At the r2SCAN+rVV10 level, Sb-doped Pbcn Hf0.5Zr0.5O2 (6.25 cat.% Sb) with compensating O vacancies on 1.56% of O sites (stress-free, Hf15Zr15Sb2O63 SQS supercell, one configuration) shows an effective coordination number of oxygen of 2.9 and an average bond distance of O to its bonded neighbors of 2.090 Å. According to HSE06 on r2SCAN geometries, an O atom (bonded to 2 In, 1 Ga and 1 Zn; to 2 In and 1 Ga without the defect; 3.02 Å from the defect) at an O vacancy holding one H (charge -1; as H on metal; the missing O was bonded to 2 In and 1 Ga; nearest metals Zn at 1.5 Å, In at 1.9 Å, Zn at 2.1 Å, Zn at 2.6 Å and Ga at 3.0 Å) in a-InGaZnO4 obtained at a quenching rate of 270 K ps⁻¹ (remark: such values missed their lab check; a learned potential made the glass; metals trap two of the electrons, and in HSE06 such forms are almost never as stable as charge +1; includes a lasting rearrangement of the glass) has a ¹⁷O quadrupole coupling constant (C_Q) of -1.86 MHz. According to transition-state theory on ωB97M-V//r2SCAN+rVV10, the reaction Cl* + AsH3 → AsH2* + HCl on Si(100)-2×1:Cl, with a single Cl on every dimer atom (10 Pa gas pressure, 1.18 nm² cell) (remark: r2SCAN+rVV10 missed its lab check on sticking probabilities) has a log₁₀ of the net reaction rate per surface site (s⁻¹) at 150 °C, side reactions ignored of -12.1, a log₁₀ of the net reaction rate per surface site (s⁻¹) at 250 °C, side reactions ignored of -9.6, a log₁₀ of the net reaction rate per surface site (s⁻¹) at 350 °C, side reactions ignored of -7.8 and a log₁₀ of the net reaction rate per surface site (s⁻¹) at 450 °C, side reactions ignored of -6.6. According to PBEsol, Pca2₁ HfO2 with 6.25% Bi on cation sites, compensated by vacancies on 1.56% of O sites (stress-free, Hf30Bi2O63 SQS supercell, one configuration) has a one third of the trace of the static dielectric tensor at fixed strain of 23.4, a static dielectric constant along the long a axis at fixed strain of 21.0, a static dielectric tensor component ε_22 at constant strain of 25.0 and a clamped static relative permittivity along the polar axis c of 24.2. According to CCSD(T)//PBE0-D3(BJ), the gas-phase reaction AlI → Al + I (remark: not checked against measurements) has an enthalpy change for the reaction at 298 K of 351.4 kJ/mol. According to HSE06 on r2SCAN geometries, InGaZnO4:Nb (R3m, 11.1% substitution on the In site, [Nb] = 1.4×10²¹ cm⁻³) (crystalline, Ga and Zn in distinct layers, ordered neutral dopants, lattice constants fixed at pristine r2SCAN values, dopant site symmetry m, SOC neglected) (remark: not checked against measurements; another form is close in energy, and other methods may prefer it; one dopant per cell can't show mixed charge states) has a number of delocalised electrons contributed per dopant of 1. According to PBE0-D3(BJ)/SMD//B3LYP-D4, the aqueous cleavage of the Si-N bond of Si(NHSiH3)2(OH)-NHSiH3 (a cluster model of silicon nitride) by water (helped by NH4⁺) (plus 3 explicit H2O, etchant conc. 1 M, proceeding associatively) (remark: this method missed its lab check) has a G(reactant complex) − G(separated reactants) at 25 °C of 18.5 kJ/mol, a Gibbs free energy of the first transition state (Si-O bond formation and H transfer) relative to the separated reactants at 25 °C of 89.2 kJ/mol, a Gibbs free energy at 25 °C of adduct intermediate Int1 referenced to the infinitely separated reactants of 42.7 kJ/mol, a Gibbs free energy change from the separated reactants to the second intermediate, an adduct, at 25 °C of 38.0 kJ/mol and a ΔG(separated reactants → product complex) at 25 °C of -12.3 kJ/mol. At the rev-vdW-DF2//r2SCAN+rVV10 level, the etch step (*O)SiF3 + HF(g) → *OH + SiF4(g) (HF breaking the last Si-O back bond; once the site has reacted with 2 HF) on α-cristobalite SiO2(101) with 4.9 single silanols per nm² (1.63 nm² cell) (remark: r2SCAN+rVV10 missed its lab check on barriers) shows an intrinsic barrier from the adsorbed state of 1.35 eV, a ΔE_TS (relative to the separated reactants) of 0.66 eV and a reverse activation barrier relative to the adsorbed products of 1.01 eV.